compound; symmetry; system; method; remark; result
Ge4Te3Se; Pm-3m; -; r2SCAN+rVV10; -; ΔEf -0.03 eV atom⁻¹
epsilon-FeSi-type nickel monosilicide; -; Fe_Ni, 1-in-16 replacement; LAK; doubtful: the average over energy may be far from the value at the Fermi level itself, and can even change the other way; D(E) averaged from about 0.4 eV below to about 0.4 eV above EF 0.301 states/eV per atom